Compound  Space group  System  Theory  Result
Zr3Ti3Sn2Si  #189  -  WC  cell volume per atom 19 A^3/atom
TiCuCoAl  F-43m  on the lattice of TiIrCoAl  PBEsol  net magnetization 0.0 μB/atom